Simulation summary

| Compound | Case | Theory | Remark | Result |
|---|---|---|---|---|
| clean Rh(111) | reaction MoO2Cl2 → MoOCl2* + O* at a full inhibitor layer of butanethiol (bound by BuSH → C4H9S* + ½ H2; 7.0 per nm²), surface cell area 0.99 nm², p = 10 Pa | transition-state theory on optB88-vdW//r2SCAN+rVV10 | not checked against measurements; an inhibitor lifts off the surface, over an unknown barrier; from a constrained structure, not a true saddle; includes a rearrangement of the surface; its electronic state is in doubt; r2SCAN+rVV10's magnetism here may be an artefact; the final products' energy is unknown; the inhibitors move aside, over an unknown barrier; with estimated vibrations | log10 of the net rate per site in s⁻¹ at 250 °C, ignoring competing reactions -48.1; log10 of the net rate per site in s⁻¹ at 400 °C, ignoring competing reactions -37.4; log10 of the net rate per site in s⁻¹ at 550 °C, ignoring competing reactions -30.5 |
| amorphous Si3N4 with 4.3 NH2 and 4.3 NH per nm² | reaction N-H* + Ru(EtCp)2 → N-Ru(EtCp)* + EtCpH (Ru(EtCp)2 = bis(ethylcyclopentadienyl)ruthenium) at a full inhibitor layer of octylphosphonic acid (bound by OctPO3H2 + NH2* → PC8H18O3* + NH3; 4.3 per nm²), 1.16 nm² cell, gas at 10 Pa | transition-state theory on ωB97M-V//r2SCAN+rVV10 | not checked against measurements; from a constrained structure, not a true saddle; its edge-sharing tetrahedra may be unusually reactive; one patch of a glass that a learned potential made; other bonds change too; the final products' energy is unknown; the slab has a lower form; with estimated vibrations | log10 of the net rate per site in s⁻¹ at 150 °C, ignoring competing reactions -88.2; log10 of the net rate per site in s⁻¹ at 250 °C, ignoring competing reactions -71.6; log10 of the net rate per site in s⁻¹ at 350 °C, ignoring competing reactions -60.4 |
| Si(100)-(2×1), with one NH2 and one H on each dimer, and every NH2 on the same side of the row | reaction MoOCl4 → MoCl4* + O*, 1.18 nm² cell, gas at 10 Pa | transition-state theory on r2SCAN+rVV10 | this method missed its lab check on sticking probabilities; an electron probably moves on adsorption; with estimated vibrations | log10 of the net rate per site in s⁻¹ at 150 °C, ignoring competing reactions 2.9; log10 of the net rate per site in s⁻¹ at 250 °C, ignoring competing reactions 4.1; log10 of the net rate per site in s⁻¹ at 350 °C, ignoring competing reactions 4.0; log10 of the net rate per site in s⁻¹ at 450 °C, ignoring competing reactions 3.8 |
| clean Cu(111) | reaction AlHMe2 → AlMe2* + H* (AlHMe2 = hydridodimethylaluminium) at a full inhibitor layer of aniline (bound by aniline → C6H6N* + ½ H2; 5.4 per nm²), surface cell area 1.48 nm², p = 10 Pa | transition-state theory on r2SCAN+rVV10 | not checked against measurements; a lower path may exist; an inhibitor lifts off the surface, over an unknown barrier; assumes that the H is carried off; from a constrained structure, not a true saddle; includes a rearrangement of the surface; other bonds change too; the inhibitors move aside, over an unknown barrier; the top may be a constrained point on the way into the layer; with estimated vibrations | log10 of the net rate per site in s⁻¹ at 150 °C, ignoring competing reactions -2.9; log10 of the net rate per site in s⁻¹ at 250 °C, ignoring competing reactions -2.1; log10 of the net rate per site in s⁻¹ at 350 °C, ignoring competing reactions -1.5 |